First-principles data

trigonal Hf3SSe4Te in #156 by LDA => electronic density of states near the Fermi level (within about 0.2 eV) 0.139 states/eV per atom
cubic TiWCo4 in #216 by WC => electronic density of states near the Fermi level (within about 0.2 eV) 1.708 states/eV per atom, largest local magnetic moment (spin contribution) 0.000 μB
hexagonal IrCo3 in #187 by revTPSS => electronic density of states near the Fermi level (within about 0.2 eV) 1.087 states/eV per atom, average electron speed at the Fermi level 2.894 10⁵ m/s, spin polarization around the Fermi energy -18.45 %, largest local magnetic moment (spin contribution) 1.719 μB
Pd3AgAuIn in P3m1, on the lattice of Pd3AgCuIn by LDA (VWN) => electronic density of states near the Fermi level (within about 0.2 eV) 0.349 states/eV per atom
cubic perovskite BaRuO3 in #221, pressure: 2 GPa by r²SCAN => electronic density of states near the Fermi level (within about 0.2 eV) 0.248 states/eV per atom, spin polarization around the Fermi energy -54.58 %, largest local magnetic moment (spin contribution) 1.289 μB
trigonal PbSiGe2 in #156, (11-20) plane strained biaxially by -3%, remaining dimensions unchanged by r2SCAN+D3(BJ) => electronic density of states near the Fermi level (within about 0.2 eV) 0.149 states/eV per atom
rhombohedral Pd3GaBiS2 in #166, under biaxial strain of +1.5% in the (10-10) plane by PBEsol => electronic density of states near the Fermi level (within about 0.2 eV) 0.424 states/eV per atom
cubic ZrHfFe4 in #216 by PBEsol => electronic density of states near the Fermi level (within about 0.2 eV) 0.855 states/eV per atom, spin polarization around the Fermi energy -14.05 %, largest local magnetic moment (spin contribution) 1.700 μB
NbMoO5 in I4mm by optB88-vdW => electronic density of states near the Fermi level (within about 0.2 eV) 0.290 states/eV per atom
orthorhombic PtSi in Pnma, +2% biaxial strain in the (001) plane, other dimensions held by WC => electronic density of states near the Fermi level (within about 0.2 eV) 0.238 states/eV per atom
orthorhombic CoFe in #65 by PBE => electronic density of states near the Fermi level (within about 0.2 eV) 0.834 states/eV per atom, average electron speed at the Fermi level 3.791 10⁵ m/s, spin polarization around the Fermi energy -63.33 %, largest local magnetic moment (spin contribution) 2.581 μB; vs observed: CoFe (CuZn type, Pm-3m): ordered moment 3 μB (for Fe, ordered state)
rhombohedral MgZrSb2 in #166, fixed MgZrBi2 cell by PBEsol => electronic density of states near the Fermi level (within about 0.2 eV) 0.371 states/eV per atom, average electron speed at the Fermi level 5.206 10⁵ m/s